{"formula": "NiAl (CsCl prototype), Σ3 (112)[1-10] symmetric tilt grain boundary, Cu on Al site", "case": "substituting on the most open Al site, one solute atom per 0.80 nm²", "xc": "r2SCAN", "remark": "not checked against measurements", "segregation energy relative to a substitutional site in bulk NiAl (negative = favorable segregation) [eV]": 0.10}